Computed values

r2SCAN with HSE06 band edges + a polaron self-interaction correction run on sinoite (disilicon dinitride oxide), Ce at the Si position, at the chemical-potential limit giving the lowest formation energy, Δμ(Ce) = -3.86 eV, Δμ(Si) = -1.6 eV (elemental references) (remark: not converged with the cell's size; not checked against measurements) finished: defect formation energy ΔH_D,q (q = +1, E_F = E_V) = 3.43 eV
r2SCAN with HSE06 band edges + a hydrogenic model with r2SCAN's band mass run on sphalerite zinc selenide, Br at the Se position, at the chemical-potential limit giving the lowest formation energy, Δμ(Br) = -1.57 eV, Δμ(Se) = -1.7 eV (elemental references) (remark: not checked against measurements) finished: defect formation energy ΔH_D,q (q = 0, E_F = E_V) = 1.34 eV
r2SCAN with HSE06 band edges + a hydrogenic model with r2SCAN's band mass run on 3C-SiC (space group F-43m), interstitial Ag, in the growth that favours it most, with chemical potentials relative to the elements of 0 eV for Ag (remark: a lower state may be missing; not checked against measurements) finished: defect formation energy ΔH_D,q (q = 0, E_F = E_V) = 10.58 eV
r2SCAN with HSE06 band edges run on cubic ceria, Cl at the O position, for atomic reservoirs at Δμ(Cl) = 0 eV and Δμ(O) = 0 eV, zero being the pure element (remark: not checked against measurements) finished: defect formation energy ΔH_D,q (q = +1, E_F = E_V) = 0.67 eV, defect formation energy E^f for a mid-gap Fermi level = 2.48 eV
r2SCAN with HSE06 band edges + a hydrogenic model with r2SCAN's band mass run on cubic boron arsenide (space group F-43m, No. 216), interstitial Al, at the chemical-potential limit giving the lowest formation energy, Δμ(Al) = -1.25 eV (elemental reference) (remark: a lower state may be missing; not checked against measurements) finished: defect formation energy ΔH_D,q (q = 0, E_F = E_V) = 8.76 eV
r2SCAN with HSE06 band edges run on rhombohedral yttrium oxyfluoride (space group R-3m, No. 166), Ru at the Y position, at the chemical-potential limit giving the lowest formation energy, Δμ(Ru) = 0 eV, Δμ(Y) = -7.19 eV (elemental references) (remark: not checked against measurements) finished: defect formation energy ΔH_D,q (q = +3, E_F = E_V) = -3.39 eV, defect formation energy ΔH_D,q (q = +2, E_F = E_V) = -2.25 eV, defect formation energy ΔH_D,q (q = +1, E_F = E_V) = -0.23 eV, defect formation energy ΔH_D,q (q = 0, E_F = E_V) = 2.72 eV, defect formation energy ΔH_D,q (q = -1, E_F = E_V) = 6.33 eV, defect formation energy ΔH_D,q (q = -2, E_F = E_V) = 10.84 eV
DFT-HSE06 run on HZO (space group Cmmm, No. 65), interstitial As, each chemical potential set to the energy per atom of the pure element (remark: a lower state may be missing; an unsure finite-size correction; not checked against measurements) finished: defect formation energy ΔH_D,q (q = +5, E_F = E_V) = -9.12 eV
r2SCAN with HSE06 band edges run on Al7N8Sc (space group Cm, No. 8), C at the N position, ordered alloy, Wyckoff position 4b coordinated by 3 Al and 1 Sc atoms at 1.91 Å on average, in the growth limit that minimizes the defect formation energy, with C and N chemical potentials of 0 and -2.67 eV referenced to the pure elements (remark: the host itself is unstable; the chemical potentials are unsure; not checked against measurements) finished: defect formation energy ΔH_D,q (q = +2, E_F = E_V) = 0.31 eV, defect formation energy ΔH_D,q (q = +1, E_F = E_V) = 0.95 eV, defect formation energy ΔH_D,q (q = 0, E_F = E_V) = 1.89 eV, defect formation energy ΔH_D,q (q = -1, E_F = E_V) = 4.49 eV, defect formation energy E^f for a mid-gap Fermi level = 1.82 eV
DFT-HSE06 run on alpha-Si3N4 (space group P31c), interstitial Au, with the pure elements as reservoirs (remark: a lower state may be missing; an unsure finite-size correction; not checked against measurements) finished: defect formation energy ΔH_D,q (q = -5, E_F = E_V) = 32.01 eV
r2SCAN with HSE06 band edges run on alpha-aluminum fluoride, Cr at the Al position, at the chemical-potential limit giving the lowest formation energy, Δμ(Cr) = 0 eV, Δμ(Al) = -3.01 eV (elemental references) (remark: not checked against measurements) finished: defect formation energy ΔH_D,q (q = +1, E_F = E_V) = -2.48 eV, defect formation energy ΔH_D,q (q = 0, E_F = E_V) = 0.16 eV, defect formation energy ΔH_D,q (q = -1, E_F = E_V) = 8.54 eV, defect formation energy E^f for a mid-gap Fermi level = 0.16 eV
r2SCAN with HSE06 band edges run on rutile magnesium fluoride (space group P42/mnm, No. 136), interstitial Cu, at the chemical-potential limit giving the lowest formation energy, Δμ(Cu) = 0 eV (elemental reference) (remark: a lower state may be missing; an unsure finite-size correction; not checked against measurements) finished: defect formation energy ΔH_D,q (q = +3, E_F = E_V) = -5.17 eV, defect formation energy ΔH_D,q (q = +2, E_F = E_V) = -4.88 eV
r2SCAN with HSE06 band edges run on hafnium oxide (space group P42/nmc, No. 137), interstitial Ti, at the chemical-potential limit giving the lowest formation energy, Δμ(Ti) = -0.24 eV (elemental reference) (remark: a lower state may be missing; not checked against measurements) finished: defect formation energy ΔH_D,q (q = +4, E_F = E_V) = -12.64 eV, defect formation energy ΔH_D,q (q = +3, E_F = E_V) = -9.16 eV, defect formation energy ΔH_D,q (q = +2, E_F = E_V) = -5.46 eV, defect formation energy ΔH_D,q (q = +1, E_F = E_V) = -1.14 eV, defect formation energy ΔH_D,q (q = 0, E_F = E_V) = 3.43 eV, defect formation energy E^f for a mid-gap Fermi level = 0.09 eV
r2SCAN with HSE06 band edges run on B-Ta2O5 (space group C2/c), interstitial K, in the growth that favours it most, with chemical potentials relative to the elements of -2.1 eV for K (remark: a lower state may be missing; not checked against measurements) finished: defect formation energy ΔH_D,q (q = +1, E_F = E_V) = -0.26 eV, defect formation energy ΔH_D,q (q = 0, E_F = E_V) = 4.45 eV, defect formation energy E^f for a mid-gap Fermi level = 2.11 eV
DFT-HSE06 run on rutile titanium dioxide, interstitial F, each chemical potential set to the energy per atom of the pure element (remark: a lower state may be missing; not checked against measurements) finished: defect formation energy ΔH_D,q (q = -1, E_F = E_V) = 2.51 eV
r2SCAN+rVV10 with HSE06 band edges + a hydrogenic model with r2SCAN's band mass run on zinc-blende InSb (space group F-43m), interstitial Al, in the growth that favours it most, with chemical potentials relative to the elements of -0.07 eV for Al (remark: an unsure finite-size correction; a lower state may be missing; not checked against measurements) finished: defect formation energy ΔH_D,q (q = 0, E_F = E_V) = 1.79 eV
DFT-HSE06 run on bromellite (beryllium oxide), Sb at the Be position, each chemical potential set to the energy per atom of the pure element (remark: not checked against measurements) finished: defect formation energy ΔH_D,q (q = -1, E_F = E_V) = 18.78 eV, defect formation energy ΔH_D,q (q = -2, E_F = E_V) = 26.25 eV, defect formation energy ΔH_D,q (q = -3, E_F = E_V) = 33.86 eV
DFT-HSE06 run on bixbyite yttrium oxide, interstitial Ru, each chemical potential set to the energy per atom of the pure element (remark: a lower state may be missing; an unsure finite-size correction; a hybrid suits this metal reservoir poorly; not checked against measurements) finished: defect formation energy ΔH_D,q (q = +5, E_F = E_V) = -5.06 eV
r2SCAN with HSE06 band edges run on cubic strontium titanate (space group Pm-3m, No. 221), interstitial Ru, at the chemical-potential limit giving the lowest formation energy, Δμ(Ru) = 0 eV (elemental reference) (remark: a lower state may be missing; not checked against measurements) finished: defect formation energy ΔH_D,q (q = +4, E_F = E_V) = -2.19 eV, defect formation energy ΔH_D,q (q = +3, E_F = E_V) = -1.29 eV, defect formation energy ΔH_D,q (q = +2, E_F = E_V) = 0.76 eV, defect formation energy ΔH_D,q (q = +1, E_F = E_V) = 2.77 eV, defect formation energy ΔH_D,q (q = 0, E_F = E_V) = 5.28 eV, defect formation energy E^f for a mid-gap Fermi level = 3.71 eV
r2SCAN+rVV10 with HSE06 band edges run on AlSb (space group F-43m), interstitial Ta, in the growth that favours it most, with chemical potentials relative to the elements of -0.37 eV for Ta (remark: a lower state may be missing; an unsure finite-size correction; not checked against measurements) finished: defect formation energy ΔH_D,q (q = +3, E_F = E_V) = 2.49 eV
r2SCAN with HSE06 band edges run on alpha-alumina, interstitial Zn, at the chemical-potential limit giving the lowest formation energy, Δμ(Zn) = 0 eV (elemental reference) (remark: a lower state may be missing; not checked against measurements) finished: defect formation energy ΔH_D,q (q = +2, E_F = E_V) = -2.84 eV, defect formation energy ΔH_D,q (q = +1, E_F = E_V) = 3.95 eV, defect formation energy ΔH_D,q (q = 0, E_F = E_V) = 10.52 eV, defect formation energy ΔH_D,q (q = -1, E_F = E_V) = 18.27 eV, defect formation energy ΔH_D,q (q = -2, E_F = E_V) = 25.88 eV, defect formation energy ΔH_D,q (q = -3, E_F = E_V) = 34.71 eV
r2SCAN with HSE06 band edges + a hydrogenic model with r2SCAN's band mass run on zinc-blende gallium phosphide, Zn at the Ga position, at the chemical-potential limit giving the lowest formation energy, Δμ(Zn) = -0.2 eV, Δμ(Ga) = -0.65 eV (elemental references) (remark: not checked against measurements) finished: defect formation energy ΔH_D,q (q = 0, E_F = E_V) = 0.90 eV
r2SCAN+rVV10 with HSE06 band edges run on 2H-molybdenum diselenide (space group P63/mmc, No. 194), interstitial Na, at the chemical-potential limit giving the lowest formation energy, Δμ(Na) = -1.39 eV (elemental reference) (remark: a lower state may be missing; not checked against measurements) finished: defect formation energy ΔH_D,q (q = +1, E_F = E_V) = 0.40 eV, defect formation energy E^f for a mid-gap Fermi level = 1.10 eV
DFT-HSE06 run on zircon (ZrSiO4), Au at the Si position, each chemical potential set to the energy per atom of the pure element (remark: not checked against measurements) finished: defect formation energy ΔH_D,q (q = -3, E_F = E_V) = 22.64 eV
r2SCAN with HSE06 band edges run on Ta3N5 (space group Cmcm), Si on Ta's site, on the 8f site with 6 N neighbours at a mean 2.09 Å, with chemical potentials relative to the elements of -1.62 eV for Si and -1.68 eV for Ta (remark: not checked against measurements) finished: defect formation energy ΔH_D,q (q = +3, E_F = E_V) = 0.18 eV, defect formation energy ΔH_D,q (q = +2, E_F = E_V) = 1.21 eV, defect formation energy ΔH_D,q (q = +1, E_F = E_V) = 2.53 eV, defect formation energy ΔH_D,q (q = -1, E_F = E_V) = 4.06 eV, defect formation energy E^f for a mid-gap Fermi level = 2.93 eV